DFT results

compound	theory	effective work function [eV]
TiC electrode on HfO$_2$/SiO$_2$ (2.1 nm/0.5 nm) with 2 cap-plane Zr, 3 oxygen-plane and 4 contact-plane vacancies, and the second plane containing both 2 N and 1 O	PBEsol interface line-up with HSE06 oxide band edges	4.48
NbC/2.15 nm HfO$_2$/0.4 nm SiO$_2$ gate stack (cap plane: 1 Al + 2 Zr, O-plane vacancies: 3, contact-plane vacancies: 4, 2nd plane: 2 N)	PBEsol interface line-up with HSE06 oxide band edges	4.82
ZrN-gated HfO$_2$/SiO$_2$ bilayer (1.8 nm/0.7 nm) containing 1 cap-plane Zr and 2 second-plane C atoms plus 3 oxygen-plane and 4 contact-plane vacancies	PBEsol interface line-up with HSE06 oxide band edges	4.57
high-k/metal gate stack of TaC over 2.5 nm HfO$_2$ over 0.5 nm SiO$_2$ with 3 N incorporated in the oxygen plane and 4 V in the contact plane	PBEsol interface line-up with HSE06 oxide band edges	4.37
WC on 2.6 nm HfO2 and 0.5 nm SiO2, cap plane with 1 Y, oxygen plane with 2 C	PBEsol interface line-up with HSE06 oxide band edges	4.73